{"formula": "trigonal TcK2O3F3", "sg": "P3m1", "xc": "derived from HSE06, and from the study of self-trapping (r2SCAN+rVV10, with the carrier's self-interaction removed)", "calculated energy gap minus the level depth of the self-trapped hole polaron [eV]": 1.69}